First-principles data

1. rhombohedral LuAuO2 (No. 166): LDA mean electron mass 0.60 electron masses
2. monoclinic WMoSSe3 (No. 6), uniaxial [010] strain of +0.8%: GFN1-xTB (tight binding) (remark: doubtful: it relaxed to a cell whose proportions differ from the given one's by over 8%) mean electron mass 0.87 electron masses
3. triclinic C3H7PO2 (No. 2), at 2 GPa: r2SCAN+D3(BJ) (remark: doubtful) mean electron mass 5.38 electron masses
4. hexagonal InS (No. 194), at 8 GPa: TASK (remark: doubtful) mean electron mass 0.45 electron masses [experiment: InS (orthorhombic, Pnnm) at ambient pressure: electron mass = 0.4 m_e]
5. triclinic C14H4S12 (No. 2), -3% biaxial strain parallel to (001): LDA (remark: doubtful: the result may have an error that comes from the set-up or the analysis) mean electron mass 2.74 electron masses
6. Ga2S3 (Cm): GGA-PBEsol mean electron mass 0.30 electron masses
7. monoclinic ZnSb2O6 (No. 12), at 5 GPa: GGA-PBEsol mean electron mass 0.21 electron masses
8. Ca2Sn4Se3S3 (P2/m): HISS mean electron mass 0.22 electron masses